According to r2SCAN with HSE06 band edges, Al$_\text{P}$ in Al$_{2}$Ca$_{3}$P$_{4}$ (space group C2/c, #15) (frac. coords [0.11, 0.33, 0.48], Wyckoff symbol 8f) (remark: further charges may be stable) has an ε(0/1−) − E$_{v}$ of 0.98 eV, an E$_{c}$ − ε(0/1−) of 0.95 eV, an ε(1−/2−) − E$_{v}$ of 1.54 eV and an E$_{c}$ − ε(1−/2−) of 0.38 eV.